Computed values

- m-hafnium oxide, N_i-N_i complex, charge -2, at a 3-fold site of O, C1 symmetry, local vibrational mode: the only one, mainly a stretch of N-N: PBEsol at r2SCAN's lattice (remark: its lab check passed, but had no case like this) harmonic wavenumber 1549 cm-1
- Si-terminated NbSi2(10-12) surface with one Si atom at 0.4 Å depth replaced by In: rev-vdW-DF2 (remark: this method missed its lab check on pure metals) substitution energy (In taken from gaseous InH3 minus 3/2 H2, Si returned to solid Si) -1.88 eV, segregation energy (from the like site 4.1 Å deep, negative if this site is favored) -1.63 eV
- the reaction BF* → B* + F* on Mo(110) precovered with 23.2 B per nm², 1.12 nm² cell: harmonic transition-state theory on optB88-vdW//rev-vdW-DF2 (remark: the same calculation in rev-vdW-DF2 missed its lab check on clean surfaces' barriers; the barrier may be too high, as the path starts above the reactants' lowest state) log10 of the forward rate constant in s⁻¹ (200 °C) -1.9, log10 of the forward rate constant in s⁻¹ (300 °C) 0.6, log10 of the forward rate constant in s⁻¹ (400 °C) 2.4, log10 of the backward rate constant in s⁻¹ (300 °C, per site at unit coverages) 1.0
- α-cristobalite SiO2(101) with 4.9 single silanols per nm², band of the bend of OH bonded to Hf (mixed with the torsion of OH bonded to Si; Hf-O stretch of OH bonded to Hf; one mode per cell) at the reacting site after the step Hf-O-H* + HfCl4 → Hf-O-HfCl3* + HCl (earlier: HfCl4 binds at O-H and loses Cl as HCl, then H2O replaces the grafted group's Cl with OH, releasing HCl (three times)), 1.6 nm² cell: r2SCAN+rVV10 (remark: such values missed their lab check in r2SCAN+rVV10; the product may have lower forms) harmonic wavenumber 469 cm-1, harmonic wavenumber with D in place of H 361 cm-1
- IGZO (InGaZnO4) (P2/m, No. 10), point defect Cr_Ga, Ga and Zn ordered in rows, charge +2, spin 1/2, about Cs symmetry, nucleus: O with 1 Cr at 1.80 Å and 3 In at 2.26 to 2.40 Å, 1.8 Å from the atom with the most spin: DD-PBE0 on HSE06 geometries isotropic ¹⁷O hyperfine coupling a 0.07 MHz, axial ¹⁷O hyperfine coupling b (A∥ = a + 2b) -8.40 MHz, quadrupole coupling eQVzz/h of ¹⁷O -3.16 MHz, net spin on the atom (in its Voronoi cell) 0.020 electrons
- 3C-SiC (F-43m) containing 1.8×10²¹ cm⁻³ of substitutional Al_Si (3.7% of the Si sublattice), periodic array of neutral dopants, at the undoped r2SCAN lattice, no spin-orbit coupling: LAK on r2SCAN geometries (remark: not checked against measurements) dopant scattering potential for holes (rms matrix element times cell volume, between states 0.83 Å⁻¹ apart and 0.26 eV from the band edge) 17 eV Å³
- reaction TiCl4* + Si* → TiCl3* + SiCl* on Si-terminated TiSi(210) (axes b < c < a): harmonic transition-state theory on r2SCAN+rVV10//rev-vdW-DF2 (remark: the same calculation in rev-vdW-DF2 missed its lab check on barriers) log10 of the backward rate constant in s⁻¹ (300 °C, per site at unit coverages) 5.8
- aqueous cleavage of the Si-Sb bond of SiH2(OH)-SbH2 (a cluster model of antimony-doped silicon) by F⁻, 3 further explicit waters, etchant at 1 mol/L, associative path: DLPNO-CCSD(T)/CBS//B3LYP-D4 plus ωB97M-V/SMD solvation (remark: this method missed its lab check; the change with temperature is unreliable) log10 of the Eyring rate per bond in s⁻¹ (80 °C, 1 mol/L of etchant) 4.2
- gas-phase ion-pair formation e⁻ + Ru(CO)3(thf) → Ru(CO)2(thf)⁻ + CO⁺ + e⁻, thf: tetrahydrofuran: B2GP-PLYP-D3(BJ)//ωB97X-D3(BJ) (remark: not checked against measurements) thermochemical threshold energy at 0 K 14.91 eV
- HfRhGe (Pnma, No. 62), r2SCAN structure, axes b < a < c: LAK ballistic conductance per area (across the (111) plane) 0.453 ×10¹⁵ S/m²
- thermal ALD, film: NiSi2, starting surface: NiSi2(111), Si-terminated, pulse sequence: NiCl2, Si2H6, doses: 10 Pa for 2 s then 100 Pa for 10 s, with 5 s purges: a mean-field microkinetic model on RPBE//rev-vdW-DF2 (worse than guessing on published processes) (remark: this model missed its lab check; growth from the precursor alone may be false; some by-products' volatility is assumed; saturation is unsure, as dense layers rebuild the surface; no growth of NiSi2; that may be false, as this functional puts deposition too far uphill) net Ni growth per cycle (100 °C) 0.00 atoms/nm², net Si growth per cycle (100 °C) 0.00 atoms/nm², net Ni growth per cycle (400 °C) 0.029 atoms/nm², net Si growth per cycle (400 °C) 0.011 atoms/nm²
- Ta adatom on free-standing 1H-WSe2 monolayer with a WSe_6 vacancy, one W removed with all six nearest Se: RPBE on r2SCAN+rVV10 geometries (remark: not checked against measurements; may not be converged; the empty opening is metastable; leaving the opening costs more) barrier to pass through the sheet from where it lands 0.66 eV